Compound	Symmetry	Case	Method	WF [eV]
PdTeO4	Cmmm	(111) surface	r2SCAN	6.23